Computed values

formula	space group	case	theory	remark	result
Zn4AgAu3	R-3m	-	r2SCAN	-	average DOS within approximately ±0.4 eV of the Fermi level 0.230 states/eV per atom
RhIrLa6O14	C2/m	-	N12	doubtful	mean atomic volume 14.1 Å3/atom
Pd2Se3	Cmcm	2D sheet, 1-layer	HSEsol	-	EA 4.17 eV
InNi5V	P4/mmm	point defect Zn_Ni (10-fold site), 1 of 20 replaced	r2SCAN	-	a-axis length 3.499 Å; c-axis length 7.487 Å; average bond length at the dopant site (10 nearest neighbors) 2.559 Å; relative change in volume per atom 1.146 %
Li3PSSe3	Cm	-	LAK	-	calculated band-gap energy 2.77 eV
Zn2Ti3O	P4_132	point defect Cu_Zn, 1 of 8 replaced	HSE06	-	substitution energy 0.43 eV
SiGeC2	Cm	-	HSE06	-	average nearest-neighbor distance around Si (CN = 4) 1.893 Å; average nearest-neighbor distance around Ge (CN = 4) 1.965 Å
Zn8Pd	I4/mmm	(110) surface, film 11.5 angstroms in thickness	HSE06	-	calculated band-gap energy 0.00 eV
BiIn2O5	C2/c	(110) surface, film 10.0 angstroms in thickness	PBEsol+D3(BJ)	doubtful: it includes the strain energy of another functional's geometry	surface energy 1.68 J/m^2
NiSe2V2O10	P-1	neutral point defect Vac_O (site 5 of 5), 30-atom supercell	PBEsol+DMFT	-	highest long-lived on-site d-electron moment in the paramagnetic (PM) phase 1.871 Bohr magnetons; max. instantaneous d moment 1.916 Bohr magnetons
Ti4CSb2	I4/mmm	(001) surface, film 7.0 angstroms in thickness	PBEsol+DMFT	-	highest long-lived on-site d-electron moment in the paramagnetic (PM) phase 0.344 Bohr magnetons; max. instantaneous d moment 1.662 Bohr magnetons; m*/m_band 1.311
AgBC4P4	P-43m	-	PBEsol	-	c11 33.14 GPa; c12 33.71 GPa; c44 0.75 GPa; highest zone-center phonon frequency of the computed cell 1479 cm-1
Sr3Ga2As4	C2/m	Cd substituting for Ga, 1 in 6	r2SCAN	-	average DOS within approximately ±0.4 eV of the Fermi level 0.231 states/eV per atom
Ag2GeS2Te	Imm2	(010) surface, film 11.9 angstroms in thickness	r2SCAN	-	EA 4.62 eV
NiAs-type titanium(II) selenide	P6_3/mmc	point defect Mn_Ti, 1 of 18 replaced	r2SCAN	-	substitution energy 0.15 eV
Mo8VNbSi6	C2	neutral point defect Vac_Si (next to 8 Mo, 1 Nb and 1 V), 32 atoms per supercell, pure elements as reference	r2SCAN	-	formation enthalpy 3.32 eV